Simulation summary

| Compound | Case | Method | Remark | Result |
|---|---|---|---|---|
| RhBi2/BAs(001) | - | r2SCAN | - | specific interface energy γi 0.42 J m⁻² |
| Sb2S3(100)/BaO(100) heterojunction | - | r²SCAN+rVV10 with HSE06 band edges | - | valence band offset Ev(Sb2S3) − Ev(BaO) -0.87 eV; conduction band offset Ec(Sb2S3) − Ec(BaO) -2.31 eV |
| BP(110)/Bi2SiO5(110) heterojunction | - | r²SCAN+rVV10 with HSE06 band edges | - | valence band offset Ev(BP) − Ev(Bi2SiO5) 1.32 eV |
| Ta2Ni/Si(001) | - | r2SCAN | - | specific interface energy γi 0.33 J m⁻² |
| F-43m YPtSb(110) on P21/c PrCuS2(001) | - | r²SCAN+rVV10 | - | separation work 1.38 J m⁻²; shortest film–substrate distance 2.48 Å; interface dipole (ID) -0.20 eV |
| CdSiAs2(110)/BeTe(110) heterojunction | - | HSE06 | not checked against measurements | valence band offset Ev(CdSiAs2) − Ev(BeTe) 0.01 eV; conduction band offset Ec(CdSiAs2) − Ec(BeTe) -0.91 eV |
| AlN/GaN(0001) interface | - | r2SCAN | - | valence band offset Ev(AlN) − Ev(GaN) -0.50 eV; conduction band offset Ec(AlN) − Ec(GaN) 1.51 eV |
| LaCuO2(01-12)/hexagonal MoTe2(0001) heterojunction | - | r²SCAN+rVV10 with HSE06 band edges | - | valence band offset Ev(LaCuO2) − Ev(MoTe2) -0.59 eV; conduction band offset Ec(LaCuO2) − Ec(MoTe2) 2.02 eV |
| GaSb(100)/CuInTe2(001) heterojunction, fit 2 | - | HSE06 | not checked against measurements | valence band offset Ev(GaSb) − Ev(CuInTe2) 0.01 eV; conduction band offset Ec(GaSb) − Ec(CuInTe2) -0.18 eV |
| ZrAl3(001)/ZnSe2(100) interface | - | r²SCAN+rVV10 | - | shortest film–substrate distance 2.44 Å; interface dipole (ID) -0.60 eV |
| Ca(OH)2(0001)/Pd(111) interface | - | r²SCAN+rVV10 | an idealized interface; this method failed its lab check | reciprocal of the relaxed-ion interface capacitance per unit area -8.8 m²/F; relaxed-ion equivalent oxide thickness change ΔEOT -3.0 Å |
| film of a-Zr0.8Dy0.2O1.9 on GaN | - | r2SCAN | a learned potential made the glass | ρ (insulator) 6.002 g/cm3; ion-clamped dielectric constant of the insulator 4.476 |
| largely disordered NiZr on amorphous HfO2 | - | r2SCAN | a learned potential made the glass; this method failed its lab check | WF_eff 3.731 eV |
| film of a-Hf0.7Nd0.3O1.35N0.34 on 4H-SiC | - | r²SCAN with hybrid band edges | a learned potential made the glass; this method failed a lab check: barrier for electrons; 4f levels left out | conduction band offset Ec(Hf0.7Nd0.3O1.35N0.34) − Ec(4H-SiC) 0.196 eV |
| Ca(111) bonded to Ti2N(111) | - | r²SCAN+rVV10 | - | ideal work of separation (W_sep) 1.46 J m⁻²; Wad (capped at 2γ_metal) 1.12 J m⁻²; Young–Dupré contact angle 0 °; interlayer distance at the interface 2.55 Å |
| P63/mmc MgMoN2(10-12) on I-42d CdSnP2(100) | - | r²SCAN+rVV10 with HSE06 band edges | - | valence band offset Ev(MgMoN2) − Ev(CdSnP2) 0.51 eV; conduction band offset Ec(MgMoN2) − Ec(CdSnP2) 0.59 eV |
| VB on diamond(001) | - | r²SCAN with HSE06 band edges | this method failed its lab check | φBn 4.07 eV; φBp 1.23 eV |
| I-42m Cu2HgSiTe4(001) on Fm-3m Mg2Ge(110) | - | r²SCAN+rVV10 | - | separation work 0.70 J m⁻²; shortest film–substrate distance 2.36 Å; interface dipole (ID) 0.29 eV |
| H interstitial at the TiN(111)/Si(111) interface | 1.95 × 10¹⁴ atoms per square centimeter | r2SCAN | another sort of site lies lower; an idealized interface; this method failed its lab check | n-type SBH modulation by the interfacial dopant, relative to the undoped contact 0.08 eV |
| P213 PtAl(110) on F-43m YPtSb(110) | - | r²SCAN+rVV10 | - | shortest film–substrate distance 2.66 Å; interface dipole (ID) 1.10 eV |
| Pbam PbZrO3(100) on I-42d CuGaTe2(110) | - | r²SCAN+rVV10 | - | separation work 0.63 J m⁻²; shortest film–substrate distance 1.88 Å; interface dipole (ID) -0.80 eV |
| ScAuSn(110)/Cu2SnS3(010) heterojunction | - | r²SCAN+rVV10 with HSE06 band edges | - | valence band offset Ev(ScAuSn) − Ev(Cu2SnS3) 0.89 eV; conduction band offset Ec(ScAuSn) − Ec(Cu2SnS3) 0.44 eV |
| BaMg2P2(10-11)/ZnTe(100) heterojunction | - | r²SCAN+rVV10 with HSE06 band edges | - | valence band offset Ev(BaMg2P2) − Ev(ZnTe) -0.28 eV; conduction band offset Ec(BaMg2P2) − Ec(ZnTe) -0.56 eV |
| film of AlSb on a-SiO2 | - | r2SCAN | a learned potential made the glass | WF_eff 4.287 eV; Φm of the separated electrode 4.457 eV; unrelaxed interfacial separation energy per unit area 0.508 J m⁻² |